Computed values

Nb3AuSn (space group P21/m) | DFT-r2SCAN | imaginary part of the interband dielectric function at 0.5 eV 64 | imaginary part of the interband dielectric function at 0.75 eV 59 | imaginary part of the interband dielectric function at 1 eV 46 | imaginary part of the interband dielectric function at 1.25 eV 37 | imaginary part of the interband dielectric function at 1.5 eV 33 | imaginary part of the interband dielectric function at 2 eV 25
La₃Mg₂Zn₉ (space group Immm) | DFT-r2SCAN | imaginary part of the interband dielectric function at 3 eV 9.5 | imaginary part of the interband dielectric function at 5 eV 6.9
SnVS₂ (space group R-3m) | DFT-r2SCAN | imaginary part of the interband dielectric function at 0.5 eV 46 | imaginary part of the interband dielectric function at 0.75 eV 42 | imaginary part of the interband dielectric function at 1 eV 24 | imaginary part of the interband dielectric function at 1.25 eV 12 | imaginary part of the interband dielectric function at 1.5 eV 8.7 | imaginary part of the interband dielectric function at 2 eV 6.8
La₂Mg₁₅Ag₂ (space group R-3m) | DFT-r2SCAN | imaginary part of the interband dielectric function at 3 eV 12 | imaginary part of the interband dielectric function at 5 eV 2.2
dinickel boride (space group Fm-3m) | DFT-r2SCAN | imaginary part of the interband dielectric function at 0.5 eV 19 | imaginary part of the interband dielectric function at 0.75 eV 18 | imaginary part of the interband dielectric function at 1 eV 20 | imaginary part of the interband dielectric function at 1.25 eV 23 | imaginary part of the interband dielectric function at 1.5 eV 27 | imaginary part of the interband dielectric function at 2 eV 18
SrZr2Pt2 (space group I4/mmm) | DFT-r2SCAN | imaginary part of the interband dielectric function at 0.5 eV 36 | imaginary part of the interband dielectric function at 0.75 eV 40 | imaginary part of the interband dielectric function at 1 eV 27 | imaginary part of the interband dielectric function at 1.25 eV 19 | imaginary part of the interband dielectric function at 1.5 eV 17 | imaginary part of the interband dielectric function at 2 eV 13
Ni₆AsTe₂ (space group I4mm) | DFT-r2SCAN | imaginary part of the interband dielectric function at 3 eV 9.5 | imaginary part of the interband dielectric function at 5 eV 7.2
TaNb₄Ni₄P₄ (space group I4/m) | DFT-r2SCAN | imaginary part of the interband dielectric function at 0.5 eV 58 | imaginary part of the interband dielectric function at 0.75 eV 51 | imaginary part of the interband dielectric function at 1 eV 42 | imaginary part of the interband dielectric function at 1.25 eV 32 | imaginary part of the interband dielectric function at 1.5 eV 30 | imaginary part of the interband dielectric function at 2 eV 23
Rh₈InSb₂ (space group Immm) | DFT-r2SCAN | imaginary part of the interband dielectric function at 3 eV 13 | imaginary part of the interband dielectric function at 5 eV 5.9
La₄SnSb₂ (space group I-42d) | r²SCAN+rVV10 | imaginary part of the interband dielectric function at 0.5 eV 27 | imaginary part of the interband dielectric function at 0.75 eV 8.8 | imaginary part of the interband dielectric function at 1 eV 18 | imaginary part of the interband dielectric function at 1.25 eV 20 | imaginary part of the interband dielectric function at 1.5 eV 15 | imaginary part of the interband dielectric function at 2 eV 8.6
TaAl (space group Cmmm) | DFT-r2SCAN | imaginary part of the interband dielectric function at 3 eV 13 | imaginary part of the interband dielectric function at 5 eV 9.2
PdCu₂Au₂ (space group Cmc2₁) | DFT-r2SCAN | imaginary part of the interband dielectric function at 3 eV 9.6 | imaginary part of the interband dielectric function at 5 eV 4.5
Ca₆PtZn₅ (space group Cmmm) | DFT-r2SCAN | imaginary part of the interband dielectric function at 0.5 eV 52 | imaginary part of the interband dielectric function at 0.75 eV 21 | imaginary part of the interband dielectric function at 1 eV 11 | imaginary part of the interband dielectric function at 1.25 eV 7.1 | imaginary part of the interband dielectric function at 1.5 eV 5.4 | imaginary part of the interband dielectric function at 2 eV 4.2
Li₂PtSi₃ (space group P6₃/mmc) | DFT-r2SCAN | imaginary part of the interband dielectric function at 0.5 eV 8.4 | imaginary part of the interband dielectric function at 0.75 eV 7.6 | imaginary part of the interband dielectric function at 1 eV 7.7 | imaginary part of the interband dielectric function at 1.25 eV 10 | imaginary part of the interband dielectric function at 1.5 eV 28 | imaginary part of the interband dielectric function at 2 eV 28
LaScZn₁₀ (space group Pmmm) | DFT-r2SCAN | imaginary part of the interband dielectric function at 0.5 eV 62 | imaginary part of the interband dielectric function at 0.75 eV 36 | imaginary part of the interband dielectric function at 1 eV 28 | imaginary part of the interband dielectric function at 1.25 eV 27 | imaginary part of the interband dielectric function at 1.5 eV 28 | imaginary part of the interband dielectric function at 2 eV 26
Ca₆Ni₂Sn (space group Immm) | DFT-r2SCAN | imaginary part of the interband dielectric function at 3 eV 7.9 | imaginary part of the interband dielectric function at 5 eV 3.1
nickel digermanide (space group Cmce) | DFT-r2SCAN | imaginary part of the interband dielectric function at 0.5 eV 61 | imaginary part of the interband dielectric function at 0.75 eV 39 | imaginary part of the interband dielectric function at 1 eV 33 | imaginary part of the interband dielectric function at 1.25 eV 27 | imaginary part of the interband dielectric function at 1.5 eV 23 | imaginary part of the interband dielectric function at 2 eV 27
LuNi2Si2 (space group I4/mmm) | DFT-r2SCAN | imaginary part of the interband dielectric function at 0.5 eV 50 | imaginary part of the interband dielectric function at 0.75 eV 44 | imaginary part of the interband dielectric function at 1 eV 27 | imaginary part of the interband dielectric function at 1.25 eV 17 | imaginary part of the interband dielectric function at 1.5 eV 14 | imaginary part of the interband dielectric function at 2 eV 9.7
Nb₃Te₄ (space group P6₃/m) | r²SCAN+rVV10 | imaginary part of the interband dielectric function at 0.5 eV 8.1 | imaginary part of the interband dielectric function at 0.75 eV 4.4 | imaginary part of the interband dielectric function at 1 eV 7.0 | imaginary part of the interband dielectric function at 1.25 eV 12 | imaginary part of the interband dielectric function at 1.5 eV 12 | imaginary part of the interband dielectric function at 2 eV 18
Sr2Mg17 (space group R-3m) | DFT-r2SCAN | imaginary part of the interband dielectric function at 3 eV 3.7 | imaginary part of the interband dielectric function at 5 eV 0.93
USnTe (space group P4/nmm) | r²SCAN+rVV10 | imaginary part of the interband dielectric function at 0.5 eV 48 | imaginary part of the interband dielectric function at 0.75 eV 56 | imaginary part of the interband dielectric function at 1 eV 23 | imaginary part of the interband dielectric function at 1.25 eV 18 | imaginary part of the interband dielectric function at 1.5 eV 14 | imaginary part of the interband dielectric function at 2 eV 9.4
PrPdCd (space group P-62m) | DFT-r2SCAN | imaginary part of the interband dielectric function at 3 eV 12 | imaginary part of the interband dielectric function at 5 eV 6.4
NbGaAl (space group Cmcm) | DFT-r2SCAN | imaginary part of the interband dielectric function at 0.5 eV 34 | imaginary part of the interband dielectric function at 0.75 eV 27 | imaginary part of the interband dielectric function at 1 eV 22 | imaginary part of the interband dielectric function at 1.25 eV 17 | imaginary part of the interband dielectric function at 1.5 eV 18 | imaginary part of the interband dielectric function at 2 eV 16
Pd2Cu3Zn3 (space group Pmmm) | DFT-r2SCAN | imaginary part of the interband dielectric function at 0.5 eV 88 | imaginary part of the interband dielectric function at 0.75 eV 50 | imaginary part of the interband dielectric function at 1 eV 25 | imaginary part of the interband dielectric function at 1.25 eV 16 | imaginary part of the interband dielectric function at 1.5 eV 11 | imaginary part of the interband dielectric function at 2 eV 11
Co2AlB2 (space group Cmmm) | DFT-r2SCAN | imaginary part of the interband dielectric function at 3 eV 9.9 | imaginary part of the interband dielectric function at 5 eV 10
Zr₂FeCo (space group P4/mmm) | DFT-r2SCAN | imaginary part of the interband dielectric function at 0.5 eV 35 | imaginary part of the interband dielectric function at 0.75 eV 17 | imaginary part of the interband dielectric function at 1 eV 14 | imaginary part of the interband dielectric function at 1.25 eV 15 | imaginary part of the interband dielectric function at 1.5 eV 19 | imaginary part of the interband dielectric function at 2 eV 23
TaRh₆Zn₅ (space group Cmmm) | DFT-r2SCAN | imaginary part of the interband dielectric function at 0.5 eV 58 | imaginary part of the interband dielectric function at 0.75 eV 32 | imaginary part of the interband dielectric function at 1 eV 26 | imaginary part of the interband dielectric function at 1.25 eV 25 | imaginary part of the interband dielectric function at 1.5 eV 22 | imaginary part of the interband dielectric function at 2 eV 20
Sc₂Ni₃P₄ (space group P-4m2) | DFT-r2SCAN | imaginary part of the interband dielectric function at 0.5 eV 26 | imaginary part of the interband dielectric function at 0.75 eV 30 | imaginary part of the interband dielectric function at 1 eV 35 | imaginary part of the interband dielectric function at 1.25 eV 26 | imaginary part of the interband dielectric function at 1.5 eV 20 | imaginary part of the interband dielectric function at 2 eV 17
Y₃MgRh₈ (space group R3m) | DFT-r2SCAN | imaginary part of the interband dielectric function at 0.5 eV 73 | imaginary part of the interband dielectric function at 0.75 eV 67 | imaginary part of the interband dielectric function at 1 eV 68 | imaginary part of the interband dielectric function at 1.25 eV 48 | imaginary part of the interband dielectric function at 1.5 eV 45 | imaginary part of the interband dielectric function at 2 eV 24
SrPtZn₂ (space group Cmcm) | DFT-r2SCAN | imaginary part of the interband dielectric function at 3 eV 7.4 | imaginary part of the interband dielectric function at 5 eV 3.8
Hf₃Co₂Ir (space group P4/mmm) | DFT-r2SCAN | imaginary part of the interband dielectric function at 3 eV 16 | imaginary part of the interband dielectric function at 5 eV 13
Sr2PdAu3Sb4 (space group P-4m2) | r²SCAN+rVV10 | imaginary part of the interband dielectric function at 3 eV 13 | imaginary part of the interband dielectric function at 5 eV 7.1